{"formula": "AgGa2AsSe2", "sg": "I-4m2", "xc": "r2SCAN+D4", "formation energy from the elements [eV atom⁻¹]": -0.48}